| Crystal | Symmetry | Theory | PDOS(E_F) of barium 5d orbitals per eV per atom of Ba | PDOS(E_F) of cobalt 3d orbitals per eV per atom of Co | PDOS(E_F) of silicon 3p orbitals per eV per atom of Si |
|---|---|---|---|---|---|
| BaCo2Si2 | I4/mmm | r²SCAN | 0.23 | 0.34 | 0.20 |